Simulation summary

Q: What does r2SCAN give for CoNi₆N (R-3, rhombohedral)?
A: The V/N is 10 Å^3/atom.

Q: What does r2SCAN give for Sm₃BCN₄(110) surface (Imm2, orthorhombic)?
A: The WF is 3.0 eV.

Q: What does r2SCAN give for ScZrFe4 (F-43m)?
A: The incompressibility is 131 GPa.

Task: estimate the r2SCAN result for Ba₂Rh₂Al (Immm, orthorhombic).
Answer: incompressibility 45 GPa

Q: What does r2SCAN give for PdPt3Sc4O14 (C2/m)?
A: The E_f is -2.0 eV per atom.

Q: What does r2SCAN give for Hf₃NbO (Pm-3m, cubic)?
A: The V/N is 18 Å^3/atom.

Task: estimate the r2SCAN result for C15 CaNi₂.
Answer: incompressibility 101 GPa

Q: What does r²SCAN+rVV10 give for the (001) surface of Ti4TaWRe2Cd2 (P4mm)?
A: The surface energy σ is 1.1 J/m2.